DFT results

## bare (110)-oriented molybdenum surface, surface Mo atom (bonded to 10 Mo, and to Ti and Cl of the adsorbate; level with the adsorbate-free surface's top heavy atom; one of 3 alike) beside the adsorbed product of the step TiCl4 → TiCl3* + Cl*, adsorbate coverage of 0.89 per nm²
PBEsol ΔSCF on r²SCAN+rVV10 geometries results
remark: its lab check passed, but had no case like this; the product may have lower forms
core-level Mo 3d5/2 binding energy (from the Fermi level, calibrated to one measured line): 227.66 eV
core-level Mo 3d5/2 binding-energy shift (relative to the substrate's own line): -0.23 eV